DFT results

At the PBE level, Ba2RuMnBi4 (No. 119) (+1% equibiaxial strain in (001)) (remark: doubtful) shows a volume of 31.5 Å³/atom.